Crystal	Symmetry	Case	experiment	Method	Calculated Eg [eV]
CdInGaSe2Te2	C2	at a pressure of 3 GPa	-	r²SCAN+SOC	1.4
chalcopyrite ZnSiP2	I-42d	-	band gap = 2.17 eV (chalcopyrite)	PBE0	2.7
LiBeAs	P4/nmm	(100)-plane biaxial strain: -3%	-	HSE06@PBE	1.3
SrLi2Al3	P6/mmm	-	-	LAK	0.0